{"compound": "Cd8Te7Se", "space_group": "No. 216", "system": "interstitial Cu atom", "method": "r2SCAN+rVV10", "remark": "in a cell of 16 atoms", "excess volume of the cell with one added Cu atom over the pristine cell [Å³]": 14.2}
{"compound": "NaY3CuAu3Si4", "space_group": "No. 194", "system": "(0001) slab", "method": "PBEsol", "surface formation energy [J/m²]": 1.39}
{"compound": "wolframite NiWO4", "method": "HSE06", "calculated bandgap energy [eV]": 3.92, "measured": "band gap = 2.97 eV (wolframite)"}
{"compound": "TlAl7Cr7SnSb8O48", "space_group": "No. 5", "method": "r2SCAN+U", "remark": "the magnetic order is undecided", "largest local moment [μ_B]": 1.79, "saturation magnetization [T]": 0.22, "E(lowest non-FM order) − E(FM) [meV per magnetic atom]": 0.0}
{"compound": "As2O5", "space_group": "No. 15", "method": "r2SCAN+rVV10", "B_0 [GPa]": 116, "measured": "As2O5 (P212121): bulk modulus = 78.1 GPa"}
{"compound": "Ni2Rh2As5", "space_group": "No. 187", "method": "r²SCAN", "heat of formation [eV per atom]": -0.33}
{"compound": "TaMo7Ge16", "space_group": "No. 139", "system": "(110) slab", "method": "r²SCAN", "surface formation energy [J/m²]": 1.82}
{"compound": "YZrAs2", "space_group": "R-3m", "method": "PBEsol", "mass density [g/cm³]": 6.38, "ΔE vs. competing phases [meV atom⁻¹]": 21, "electronic density of states at the Fermi level N(E_F) [per eV per atom]": 0.45}